According to HSE12s, Br substituting for Sn in α-Sn in Fd-3m (1 in 32) has a DOS within ~0.4 eV of E<sub>F</sub> of 0.115 states/eV per atom. At the WC level, TaIrCu3Ni in R3m shows a DOS within ~0.4 eV of E<sub>F</sub> of 0.610 states/eV per atom. At the DFT-LDA level, La3Ag3Zn8 in C2/m shows a DOS within ~0.4 eV of E<sub>F</sub> of 0.566 states/eV per atom. At the HISS level, Sn2Si5C4Ge3 in Cm shows a DOS within ~0.4 eV of E<sub>F</sub> of 0.077 states/eV per atom. At the DFT (PBEsol) level, Ir-site Ni (Ni<sub>Ir</sub>) in TiIrCo<sub>6</sub> in P4/mmm, no. 123 (on 1 of 4 sublattice sites) shows a DOS within ~0.4 eV of E<sub>F</sub> of 1.410 states/eV per atom, a spin polarization near E<sub>F</sub> of -14.39 %, a total spin moment m<sub>s</sub> of the cell of 22.2 μ_B and a maximum atom-resolved spin moment of 1.119 μ_B. At the r2SCAN+SOC level, Ba<sub>2</sub>MgAg<sub>7</sub> in P-4m2, no. 115 shows a DOS within ~0.4 eV of E<sub>F</sub> of 0.392 states/eV per atom. According to DFT (r2SCAN), the neutral W vacancy (V<sub>W</sub>) (site 1 of 2) in TaW<sub>4</sub>N<sub>5</sub> in P-6m2, no. 187 (calculated in a cell of 40 atoms) has a DOS within ~0.4 eV of E<sub>F</sub> of 0.322 states/eV per atom. According to DFT (r2SCAN), a neutral Ag vacancy (next to 2 Ag, 5 Al and 5 Zn) in Ag3Zn4Al4 in P-1 (33-atom cell) has a DOS within ~0.4 eV of E<sub>F</sub> of 0.300 states/eV per atom.